First-principles data

* one Bi atom on free-standing monolayer 1H-MoS2 with three empty S columns about one ring, where it lands: r²SCAN+rVV10 (remark: this method missed its lab check) out-of-plane distance from the centre plane of the sheet 2.24 angstrom
* Ru (space group P6₃/mmc, no. 194), Nᵢ, most favorable site, N 6-fold coordinated to Ru, μ_N referenced to NH₃ consumed and H₂ formed: PBEsol on rescaled r²SCAN geometries (remark: the same calculation in r2SCAN missed its lab check on heats of solution) dissolution energy neglecting zero-point vibrations 2.81 eV, energy of dissolution (r2SCAN ZPVE included) 2.40 eV
* aqueous Si(OSiH₃)₂Cl-OSiH₃ + HF + H₃O⁺ reaction (Si–O cleavage, SiO₂ cluster model), 1 M pre-complexed etchant, +3 explicit H2O, associative route: r²SCAN-D4/SMD//B3LYP-D4 (remark: this method missed its lab check) G_rel of the reactant complex (RC) at 25 °C, with the infinitely separated reactants set to zero 42.5 kJ/mol, relative Gibbs energy of TS1 (Si-F bond forming and H transfer, 25 °C, separated reactants taken as zero) 72.5 kJ/mol, ΔG for forming the first intermediate, an adduct, from the separate reactants at 25 °C 60.0 kJ/mol, relative Gibbs energy of the adduct INT2 (25 °C, separated reactants as zero) 55.9 kJ/mol, ΔG_PC relative to isolated reactants (T = 25 °C) 33.1 kJ/mol
* hydrogen-passivated Si₀.₅Ge₀.₅(100)-2×1 surface with a single H bonded to every dimer atom, etch step (*Ge)(*GeH)(*Si)Si(OH) + H2O(g) → (*Ge)(*GeH)Si(OH)2 + *SiH (H2O breaking the Si-Si back bond), central Si, starting bonds to O/Si/Ge/Ge = 1.66/2.36/2.40/2.47 Å, dissociation of the 2.36 Å bond, 1.22 nm² per cell: rev-vdW-DF2//r²SCAN+rVV10 (remark: r2SCAN+rVV10 missed its lab check on barriers; one random arrangement of the alloy) energy barrier from the adsorbed reactants to the transition state 1.54 eV, transition-state energy relative to the separated reactants 1.05 eV, E_a (reverse) 1.47 eV
* wurtzite Al₀.₇₅Sc₀.₂₅N doped with 16.7% La on the cation sites, (0001) film, equibiaxial strain +3%, one SQS realization (Al₂₈Sc₁₂La₈N₄₈), lowest unconstrained path found for polarization switching in 48 f.u.: PBEsol (remark: not checked against measurements) barrier height for polarization switching 24.4 meV per formula unit
* process e⁻ + Hf(SH)₃ → Hf(SH)₂⁻ + SH (DEA, gas phase): ωB97M-V//ωB97X-D3(BJ) (remark: not checked against measurements) minimum energy thermochemically required for the reaction at 0 K 2.66 eV
* BH₂N(C(CH₃)(NCH₃))(CH₃) on Cu(111): optB88-vdW//rev-vdW-DF2 (remark: the same calculation in rev-vdW-DF2 missed its lab check) adsorption energy (negative values indicate binding) -1.20 eV, formation energy relative to BH₃(g), NH₃(g), CH₄(g) and H₂(g) 1.89 eV
* monoclinic HfO₂ (space group P2₁/c, no. 14), Cd_Hf, M_tot = 2 μ_B at q = +2, M_tot = 1 μ_B at q = +1: DD-r²SCAN (remark: the same atoms are lower as another defect; the host also self-traps holes; from an extrapolated curve; such barriers missed their lab check, and real ones can be far lower) classical hole-capture energy barrier from the crossing of the configuration-coordinate curves, initial charge +1 0.04 eV, Marcus barrier for hole capture in charge state +1 0.04 eV
* clean Si0.75Ge0.25(001)-2×1, reaction Si2H6(g) → Si2H5* + H* (dissociative adsorption) at the two atoms of one dimer (bare Si and bare Si), 2.41 nm² cell: transition-state theory on RPBE//r²SCAN+rVV10 (remark: r2SCAN+rVV10 missed its lab check on barriers; one random arrangement of the alloy) log10 r (r in s⁻¹ per free site), from the gas phase at 1 Torr and 400 °C -1.8, log10 r (r in s⁻¹ per free site), from the gas phase at 1 Torr and 600 °C -1.1, log10 r (r in s⁻¹ per free site), from the gas phase at 1 Torr and 800 °C -0.6, log10 r (r in s⁻¹ per free site), from the gas phase at 1 Torr and 1000 °C -0.2
* RhSi (space group Pnma, no. 62), Hᵢ, minimum-energy configuration, H uptake from H₂ gas: PBEsol on rescaled r²SCAN geometries (remark: not checked against measurements) dissolution energy neglecting zero-point vibrations 0.49 eV, energy of dissolution (r2SCAN ZPVE included) 0.52 eV
* Ir(CH₂CHCH₂)₂(CH₂CHCH)* fragmentation step giving Ir(CH₂CHCH₂)₂* + CH₂CHCH* on an IrAl(110) slab with an Al/Ir mixed termination: harmonic transition-state theory on r²SCAN+rVV10//rev-vdW-DF2 (remark: the same calculation in rev-vdW-DF2 missed its lab check on barriers) log10(k_f/s⁻¹) at 200 °C 6.7, log10(k_f/s⁻¹) at 300 °C 7.9, log10(k_f/s⁻¹) at 400 °C 8.7
* gas-phase dissociation InEtCl2 → InEtCl + Cl: ωB97M-V//ωB97X-D3(BJ) (remark: not checked against measurements) BDE(0 K) 3.93 eV